First-principles data

We ran r²SCAN on MoCoB [Pnma, #62] and found that its quasi-static Q$_{LSPR}$ (−ε$_1$/ε$_2$) at 250 nm is 0.15, its optical reflectivity at a wavelength of 250 nm is 51 %, its visible light transmission (VLT) at 10 nm film thickness is 14 %, its absolute reflectance anisotropy between polarizations at 250 nm is 5 points and its second-highest principal plasma energy divided by the highest is 0.81.